First-principles data

Formula, Symmetry, Case, Method, Remark, ¹⁰³Rh isotropic hyperfine coupling constant A_iso [MHz], Anisotropic ¹⁰³Rh hyperfine constant b (A∥ = a + 2b) [MHz]
wurtzite gallium nitride, "P63mc, #186", "point defect Rh_i, charge 0, spin 1/2, about C1 symmetry, nucleus: Rh with 3 N at 1.92 to 2.29 Å and 5 Ga at 2.21 to 2.62 Å, part of the defect and with the most spin", PBEsol on HSE06 geometries, "transition-metal guests' couplings missed their lab check; the orbital term is left out, and may be large", 22.4, 17.6